Compound & Space group & System & Method & Remark & Result \\
\hline
InP & - & diffusion of In-site Sc via In vacancies, path: the lowest for long-range travel, charge -3 & PBEsol & a rival form or path lies close; the same calculation in r2SCAN missed its lab check & lowest eigenvalue of the saddle-point elastic dipole tensor relative to the orientation-averaged ground state (positive for lattice expansion) -3.2 eV; middle eigenvalue of ΔP = P_saddle − ⟨P_ground state⟩, with ⟨ ⟩ the average over orientations (positive for lattice expansion) 1.6 eV; maximum eigenvalue of the elastic dipole difference P_saddle − ⟨Pgs⟩, with ⟨ ⟩ the average over orientations (positive = expansive) 4.0 eV \\
SiH2I2/hydroxylated wz-ZnO(0001) with a bridging OH coverage of 5.6 nm⁻² & - & coverage 0.92 per nm², reacted: split into SiH2 (on O) and 2 × I (on Zn), 2 I-Si bonds opened & HSE06-D3//r²SCAN+rVV10 & not checked against measurements; the slab has an unscreened polarization field; other products may be lower & reactive adsorption energy from the gas (negative if exothermic) -5.95 eV \\
initially bare 4H-SiC(11-20), after adsorbing 3.7 HCl per nm² & - & 1.07 nm² cell & r²SCAN+rVV10 & - & mean net atomic charge (Bader) before modification, surface Si that gains 1 added Cl neighbours 2.76 e; final-state mean Bader charge of surface silicon bonded to 1 added Cl 2.95 e; initial mean bond distance to back-bonded C neighbours, intact bonds, for surface Si that takes up 1 added Cl 1.796 angstrom; dbb(Si–C), mean over intact back bonds, after modification, surface Si bonded to 1 added Cl 1.849 angstrom \\
Al/ZrN(100) (single adatom, bare surface) & - & - & r²SCAN+rVV10 & this method missed its lab check on barriers; the program warned about an electronic state & hopping diffusion barrier E_hop along the lowest-barrier direction 1.295 eV \\
hydroxylated (101) face of α-cristobalite SiO2 with 4.9 OH nm⁻² present as single silanols & - & band of the bend of OH bonded to In and Si (one mode per cell) at the reacting site after the step In-O-H* + HfCl4 → In-O-HfCl3* + HCl (earlier: InMe3 binds at O-H and loses Me as CH4, then H2O replaces the grafted group's Me with OH, releasing CH4 (twice)), lateral cell size 1.6 nm² & PBEsol & such values missed their lab check in r2SCAN+rVV10; another conformer than in r2SCAN+rVV10; the product may have lower forms & vibrational frequency in the harmonic approximation 1112 cm-1 \\
amorphous In-Ga-Zn oxide (In:Ga:Zn = 2:1:3) & - & Zn atom (bonded to 5 O at 1.95 to 2.31 Å), defect-free, quenched sample 6 & LAK on r²SCAN geometries & such values missed their lab check; a learned potential made the glass & ⁶⁷Zn C_Q 26.1 MHz \\
ZnS & P63mc & wurtzite structure, in tension along [2-1-10], other stresses relaxed & r²SCAN & - & strain energy at 1% tensile strain 0.6 meV atom⁻¹; strain energy at 2.5% tensile strain 3.7 meV atom⁻¹; strain energy at 5% tensile strain 13.9 meV atom⁻¹; strain energy at 7.5% tensile strain 29.7 meV atom⁻¹; strain energy at 10% tensile strain 50.0 meV atom⁻¹; strain energy at 12.5% tensile strain 73.8 meV atom⁻¹ \\
dissociative attachment of an electron to the isolated 1:1 pyridine adduct of AlF3 to give the AlF3⁻ anion and free pyridine & - & py: pyridine & CCSD(T)//ωB97X-D3(BJ) & not checked against measurements & reaction threshold energy from thermochemistry at 0 K 0.92 eV \\